DFT results

When alpha-Ga4GeO8 is calculated with r²SCAN, the net magnetic moment μ is 0.00 μ_B/atom.
We ran GGA-PBEsol on TbPtSn (No. 189) and found that its enthalpy of formation is -1.12 eV per atom.
We ran HSE on (CH4)8(CS2) (P1) and found that its calculated band gap is 4.75 eV.
When V7S15 (No. 2) is calculated with r2SCAN+rVV10 (remark: the magnetic order is undecided), the net magnetic moment μ is 0.59 μ_B/atom.
We ran r²SCAN on Mg7MnInGa7Al8O32 (No. 1) and found that its calculated band gap is 1.19 eV.
We ran HSE on Ca4Ag4BAs3S12 (No. 146) and found that its calculated band gap is 3.42 eV.
When BaSrBe4N4 (No. 123) is calculated with r2SCAN+rVV10, the cell volume per atom is 10.3 Å³ per atom.
We ran r2SCAN+rVV10 on NaAlP2S6 (No. 5) and found that its net magnetic moment μ is 0.00 μ_B/atom.